optB88-vdW//r2SCAN+rVV10 predicts that the reaction C5H7N2* + H2 → IMe + H* at a full inhibitor layer of 1,3-dimethylimidazol-2-ylidene (bound by IMe → C5H7N2* + ½ H2; 3.8 per nm²) on bare Ru(0001) surface (1.57 nm² cell) (remark: r2SCAN+rVV10 missed its lab check on layers' densities and losses) has a ΔE_rxn (separated reactants → adsorbed products) of -0.12 eV, a reaction energy from the separated reactants to the separated products of 1.46 eV, a ΔE_rxn (separated reactants → separated products, surface annealed) of 1.31 eV and a ΔE_des (gaseous product) of 1.58 eV.
transition-state theory on optB88-vdW//r2SCAN+rVV10 predicts that bis(ethylcyclopentadienyl)ruthenium adsorbed on a full inhibitor layer of 1,2-ethanedithiol (bound by ethanedithiol → C2H5S2* + ½ H2; 3.4 per nm²), less one molecule per cell, on bare TiN(100) (1.78 nm² cell) (remark: not checked against measurements; the reference layer relaxed to a lower form; with estimated vibrations) has an Ea(molecular desorption, 250 °C) in the Arrhenius rate law of 1.28 eV, a log10 of the molecular desorption rate constant in s⁻¹ at 150 °C of 3.0, a log10 of the molecular desorption rate constant in s⁻¹ at 250 °C of 5.9 and a log10 of the molecular desorption rate constant in s⁻¹ at 350 °C of 7.9.